{"compound": "Sn4Si3C", "space_group": "No. 156", "system": "+0.75% biaxial strain in the (0001) plane", "method": "DFT (LDA)", "average DOS within approximately ±0.2 eV of the Fermi level [states/eV per atom]": 0.143}